DFT results

gas-phase ligand exchange SiH2Cl2 + Al(N(CH3)2)3 → SiHCl2N(CH3)2 + AlH(N(CH3)2)2 by transition-state theory with Eckart tunneling on PBE0-D3(BJ)//ωB97X-D3(BJ) (remark: not checked against measurements; a lower saddle may exist; overstated, as the saddle lies below the reactants) → log₁₀ of the rate coefficient in cm³ molecule⁻¹ s⁻¹ at 100 °C in the high-pressure limit -14.2, log₁₀ of the rate coefficient in cm³ molecule⁻¹ s⁻¹ at 200 °C in the high-pressure limit -14.6, log₁₀ of the rate coefficient in cm³ molecule⁻¹ s⁻¹ at 300 °C in the high-pressure limit -14.8, log₁₀ of the rate coefficient in cm³ molecule⁻¹ s⁻¹ at 400 °C in the high-pressure limit -15.0
baddeleyite-type HfO2, Sr substitutional on Hf, net spin 2 μB at charge +2 and 1 μB at charge +1, in a metastable form at charge +1 by DD-r²SCAN + one-dimensional multiphonon theory with HSE06 coupling (remark: the host also self-traps holes; from an extrapolated curve; such values missed their lab check badly, and real capture can be far faster) → σ_p (direct multiphonon, 300 K, q = +1) 3e-17 cm²
gaseous MoCl4(OMe), name: tetrachloro(methoxo)molybdenum by ωB97M-V//ωB97X-D3(BJ) → Mo 4d contribution to the orbital occupied by the extra electron at the optimized anion geometry 66 %, Cl 3p contribution to the orbital occupied by the extra electron at the optimized anion geometry 22 %, O 2p contribution to the orbital occupied by the extra electron at the optimized anion geometry 6 %, fraction of the relaxed anion's excess-electron orbital outside the occupied free-atom shells 4 %, r.m.s. radius of the attached electron's orbital in the geometry-optimised anion 1.6 Å
amorphous TiO2 film surface with an areal OH density of 4.1/nm², reaction [C5H5N]H* + HfCl4 → [C5H5N]HfCl3* + HCl at a full inhibitor layer of pyridine (bound by pyridine + H* → C5H6N*; 1.4 per nm²), 1.46 nm² cell, gas at 10 Pa by transition-state theory on r²SCAN+rVV10 (remark: not checked against measurements; a lower path may exist; an unconfirmed saddle; one patch of a glass that a learned potential made; the reference layer relaxed to a lower form; with estimated vibrations) → log10 of the forward prefactor in s⁻¹ at 250 °C, with the adsorbed state as the initial state 13.1, log10 of the forward rate constant from the adsorbed state (s⁻¹) at 250 °C -2.0
gaseous GeH3(NHMe)⁺, doublet, cation of: (methylamino)germane by ωB97X-D3(BJ) → germanium–hydrogen distance (centre to ligand) 1.520 Å, Ge–N separation 1.961 Å, smallest H–Ge–H bond angle 115 °, maximum H-Ge-H angle 117 °, minimum bond angle θ(H–Ge–N) 101 °, θ_max(H–Ge–N) 102 °
H interstitial in an Mo(110)-electroded amorphous Al2O3 stack, 9.0 Å from the electrode's outer plane at interface 2, in the amorphous Al2O3, 8.9×10¹³ per cm² by HSE06 hybrid DFT (remark: one site in one model) → defect charge state with E_F aligned to the electrode Fermi level 1 e, Bader electrons gained by the electrode from the defect 0.35, closest-neighbor bond length of the H atom, to O 0.980 Å, Bader charge of the H atom 0.63 e
gas-phase ion-pair formation e⁻ + BBr3(PMe3) → BBr2(PMe3)⁺ + Br⁻ + e⁻ by r²SCAN-D4//ωB97X-D3(BJ) (remark: not checked against measurements) → 0 K thermochemical limit for the reaction 6.02 eV
amorphous InGaZnO4, O atom (bonded to 1 In, 1 Ga and 1 Zn; 3.55 Å from the defect) at an O vacancy holding two H (charge +2; as one H on metal and a hydroxyl; the missing O was bonded to 2 In and 1 Ga; nearest metals Ga at 1.8 Å, In at 2.1 Å, In at 3.0 Å, Ga at 3.7 Å and Ga at 3.7 Å) by r2SCAN meta-GGA (remark: not checked against measurements; a learned potential made the glass; without the cell's charged background, about 0.2 eV higher per unit of positive charge; with the core hole its sign may differ) → O 1s binding energy shift in the initial-state approximation, relative to the O mean in the pristine film -0.23 eV, ΔE_B(O 1s, initial state) with respect to the same site in the defect-free cell 0.01 eV
low quartz (SiO2), Ga substitutional on Si, charge 0, spin 1/2, about C1 symmetry, nucleus: Ga with 4 O at 1.76 to 2.00 Å, part of the defect, 2.0 Å from the atom with the most spin by HSE06 hybrid DFT (remark: HSE06, which gave the structure, may spread the hole too far; the isotropic part lacks core polarization) → principal value of A(⁶⁹Ga) closest to zero -36.1 MHz, ⁶⁹Ga A-tensor eigenvalue of intermediate magnitude -37.2 MHz, principal value of A(⁶⁹Ga) with the greatest magnitude -40.4 MHz
T-phase (P4mm) PbZr0.5Ti0.5O3 (001) layer between two grounded Pt (001) contacts, 17 cation planes thick, ending in PbO, ordered alloy, fcc Pt strained to fit the film, abrupt single-domain model by PBEsol on r²SCAN+rVV10 geometries (remark: the same calculation in HSE06 missed its lab check) → electron barrier Φ_e at the interface with negative bound polarization charge 1.65 eV, electron barrier height for polarization directed toward the interface 1.22 eV, p-type Schottky barrier with polarisation pointing away from the interface 0.74 eV, hole barrier Φ_h at the interface with positive bound polarization charge 1.18 eV
m-Hf0.5Zr0.5O2 (111) slab in vacuum (P21/c, 8 cation layers), Hf and Zr in alternate planes, with 4 H2O taken up on each face per 49 Å² cell by PBEsol on r²SCAN+rVV10 geometries (remark: not checked against measurements; sensitive to the arrangement of H) → magnitude of the vacuum-level step across the film 0.12 eV
near-interfacial oxygen vacancy in the Al2O3/Al0.25Ga0.75N(0001) system, 3.2 Å into the amorphous Al2O3 from interface 2, the N face, (000-1), of Al0.25Ga0.75N against Al2O3, at a site bonded to 3 Al, Fermi level at the VBM of Al0.25Ga0.75N, against O2 molecules by r2SCAN meta-GGA (remark: one site in one model; not checked against measurements) → formation energy of the +1 charge state 3.88 eV, formation energy of the 0 charge state 6.77 eV
near-interfacial V_O defect with one N atom added, a-Al2O3 on a-InGa3Zn2O8, 1.1 Å into the amorphous InGa3Zn2O8 from interface 1 by HSE06 hybrid DFT (remark: one site in one model; a metastable level; this method missed its lab check) → (0/-1) charge transition level above the VBM of amorphous InGa3Zn2O8 1.60 eV
gas-phase dissociative ionization e⁻ + AlH2(iBu) → AlH(iBu) + H⁺ + 2 e⁻ by PBE0-D3(BJ)//ωB97X-D3(BJ) (remark: not checked against measurements) → 0 K thermochemical limit for the reaction 17.00 eV
B1-phase Zn0.67Mg0.33O with Be occupying 16.7% of cation sites, stress-free, one quasi-random Zn24Mg16Be8O48 cell by r²SCAN+rVV10 (remark: not checked against measurements) → lattice parameter a 4.208 Å
NiSi (space group Pnma), Ru solute, rich limits set by the pure elements or spontaneous vacancies, ignoring other compounds by optB86b-vdW on r²SCAN geometries (remark: the same calculation in r2SCAN missed its lab check) → equilibrium activation energy Q for diffusion via Ni vacancies in the Ni-rich limit, measured from its lowest-energy site 4.60 eV, equilibrium E_a for Ni-vacancy-assisted diffusion from the ground-state site, Si-rich 3.62 eV
clean Ru(0001), reaction Al(iBu)3 → AlC4H9* + C4H9* + C4H9* (in which further bonds part too; Al(iBu)3 = triisobutylaluminium), 1.57 nm² cell by optB88-vdW//r²SCAN+rVV10 (remark: not checked against measurements; other bonds change too) → ΔE, separated reactants → adsorbed products, annealed surface -3.23 eV
[AlCl2(OH)(H2O)3] species in an aqueous medium, octahedral, singlet by B3LYP-D4/C-PCM with 12 explicit outer waters → av. Al–Cl bond distance 2.357 Å, average aluminum–hydroxide bond distance 1.842 Å, average Al–O_w bond distance 1.961 Å, no. of H-bonds donated to outer H₂O 6, number of HOH···solute hydrogen bonds from the outer waters 6
splitting of surface-bound MoF into adsorbed molybdenum and fluorine atoms on Si-terminated Mo3Si(110) by RPBE//rev-vdW-DF2 (remark: the saddle has no imaginary mode on a rigid slab; an earlier saddle may be higher) → activation energy from the adsorbed reactant 1.10 eV
an isolated pair of neutral Ne and P atoms, lowest electronic state found by scalar-relativistic r²SCAN → energy of the highest occupied orbital at an internuclear distance of 0.8 Å -3.66 eV, energy of the highest occupied orbital at an internuclear distance of 0.9 Å -3.57 eV, energy of the highest occupied orbital at an internuclear distance of 1 Å -3.58 eV, energy of the highest occupied orbital at an internuclear distance of 1.1 Å -3.66 eV, energy of the highest occupied orbital at an internuclear distance of 1.2 Å -3.78 eV, energy of the highest occupied orbital at an internuclear distance of 1.3 Å -3.91 eV
cyclo[C(CHC)CHCHCHCH]_ad → CHCHCHC(CH)CHC_ad on the (111) surface of Rh by rev-vdW-DF2 (remark: not checked against measurements) → energy of reaction with all species adsorbed separately 0.55 eV
reaction ReO3(OH)(g) + e⁻ → ReO2(OH)⁺(g) + O⁻(g) + e⁻ by ωB97M-V//ωB97X-D3(BJ) (remark: not checked against measurements) → 0 K thermochemical limit for the reaction 13.74 eV
m-HfO2 (-111) slab in vacuum (P21/c, 6 cation layers), 2×1 cell, bare, doped with 1 Si for Hf per 87 Å² cell, dopants in the second cation layer by PBEsol on r²SCAN+rVV10 geometries (remark: the same calculation in r2SCAN+rVV10 missed its lab check) → dopant segregation energy referenced to the film's central layers (negative when segregation is favoured) -0.206 eV per Si
the reaction H2O* → OH* + H* on Si-terminated Mo5Si3(110) by harmonic transition-state theory on r²SCAN+rVV10//rev-vdW-DF2 (remark: the same calculation in rev-vdW-DF2 missed its lab check on barriers) → log10 of the forward rate constant in s⁻¹ at 200 °C 7.1, log10 of the forward rate constant in s⁻¹ at 300 °C 7.9, log10 of the forward rate constant in s⁻¹ at 400 °C 8.5, log10(k_rev/s⁻¹) at 300 °C, per site at unit coverages -1.7, common logarithm of the reaction probability per molecule striking the surface from the gas at 300 °C -3.0